Simulation summary

HSE12s gives monoclinic Cu3 Ni2 Ru1 [Pm, no. 6] a N(E) within ~0.4 eV of E_F of 0.478 states/eV per atom.
HSE predicts that a neutral Ga vacancy (8-fold site) in Ru3PtGa4 [R-3m] (32-atom cell) (remark: doubtful: the average over energy may be far from the value at the Fermi level itself, and can even change the other way) has a N(E) within ~0.4 eV of E_F of 0.309 states/eV per atom.
r²SCAN gives Au_Pd⁰ (site 2 of 2) in tetragonal Au1 Pd3 [I4/mmm, no. 139] (32-atom cell) a N(E) within ~0.4 eV of E_F of 1.339 states/eV per atom.
HSE gives Ta2MoAl8Ni [P3m1] a N(E) within ~0.4 eV of E_F of 0.194 states/eV per atom.
DFT-LDA gives a neutral Ag vacancy (site 4 of 5) in Ag5Cu4 [I4mm] (36-atom cell) a N(E) within ~0.4 eV of E_F of 0.292 states/eV per atom.
GGA-PBEsol gives V_Y⁰ in tetragonal La1 Pd6 Y1 [P4/mmm, no. 123] (32-atom cell) a N(E) within ~0.4 eV of E_F of 0.713 states/eV per atom.
r²SCAN predicts that trigonal C3 Nb2 Ta4 [P3m1, no. 156] has a N(E) within ~0.4 eV of E_F of 0.281 states/eV per atom.
rev-vdW-DF2 predicts that Se_P⁰ in rhombohedral Ga1 P3 Se4 Y8 [R3̄m, no. 166] (32-atom cell) has a N(E) within ~0.4 eV of E_F of 0.325 states/eV per atom.